Task: estimate the r2SCAN result for V on Ru's site in amorphous Ru50Zr50 (mean over sites) (remark: a learned potential made the glass).
Answer: electrons lost by V according to Bader charge analysis 0.29 e, V Bader volume 14.7 Å³, on-site magnetic moment of V 0.9 Bohr magnetons and distance from V to its nearest neighbor 2.36 Å

Q: What does r2SCAN give for Si-site vanadium in CoSi2 (space group Fm-3m, cubic)?
A: The QTAIM atomic charge q(V) is 1.17 e, the atomic magnetic moment of vanadium is 0 Bohr magnetons, the Ω_rel is 2.6 Å³, the shortest V-Co interatomic distance is 2.29 Å and the shortest V-Si interatomic distance is 2.67 Å.